First-principles data

At the rev-vdW-DF2 level, zinc incorporated on the boron sublattice (site 1 of 3) in AlBN2 (Imm2) (25% Zn-doped) (remark: doubtful) shows a total spin moment m_s of the cell of 0.054 μB and a largest on-site spin moment of 0.020 μB.
According to r2SCAN+D3(BJ)-ATM, niobium incorporated on the aluminum sublattice in RuAl2 (I4/mmm) (1 in every 18 substituted) (remark: doubtful: the moment doesn't fit the electron count, so bands are partly filled on this k-mesh) has a total spin moment m_s of the cell of 1.482 μB and a largest on-site spin moment of 0.400 μB.
At the GGA-PBEsol level, niobium incorporated on the vanadium sublattice in a sheet of VPtSe4 (1 in every 6 substituted) (remark: doubtful: the moment doesn't fit the electron count, so bands are partly filled on this k-mesh) shows a total spin moment m_s of the cell of 2.69 μB and a largest on-site spin moment of 0.898 μB.
According to HSE, palladium incorporated on the ruthenium sublattice in Ru2Co (P-3m1) (1 in every 18 substituted) (remark: doubtful) has a total spin moment m_s of the cell of 29.31 μB.
According to GGA-PBEsol, beryllium incorporated on the gallium sublattice in Ga2S2Te (I41md) (1 in every 16 substituted) (remark: doubtful: the moment doesn't fit the electron count, so bands are partly filled on this k-mesh) has a total spin moment m_s of the cell of 0.500 μB and a largest on-site spin moment of 0.147 μB.
At the HLE17 level, silicon incorporated on the arsenic sublattice (site 2 of 2) in a sheet of diarsenic trioxide (1 in every 8 substituted) shows a total spin moment m_s of the cell of 1 μB and a largest on-site spin moment of 0.339 μB.
At the GGA-PBEsol level, yttrium incorporated on the strontium sublattice (site 3 of 3) in δ-strontium metasilicate (1 in every 6 substituted) (remark: doubtful: the moment doesn't fit the electron count, so bands are partly filled on this k-mesh) shows a total spin moment m_s of the cell of 0.889 μB and a largest on-site spin moment of 0.116 μB.
At the LAK level, a neutral O vacancy in Sr2OPo (P4/nmm) (32-atom cell) (remark: doubtful) shows a total spin moment m_s of the cell of 0.217 μB and a largest on-site spin moment of 0.008 μB.